First-principles data

At the hybrid DFT (HSE06) level, a Sn-for-Ge substitution paired with a Si vacancy in zinc-blende SiGe (#216) (ordered alloy, spin-1 center in the 0 charge state, nearly C_3v symmetric) (remark: the ground state is unsure; probably depends on the cell's size) shows a N↑ − N↓ summed over all Ge atoms of 1.25 electrons, a N↑ − N↓ summed over all Si atoms of 0.76 electrons and a N↑ − N↓ summed over all Sn atoms of -0.02 electrons.
At the r2SCAN on HSE06 geometries level, a Ge-for-La substitution in hexagonal La₂O₃ (spin-1/2 center with charge -2 and roughly C1 symmetry) (remark: this charge is never the stable one) shows a N↑ − N↓ summed over all Ge atoms of 0.48 electrons, a N↑ − N↓ summed over all La atoms of 0.17 electrons and a N↑ − N↓ summed over all O atoms of 0.35 electrons.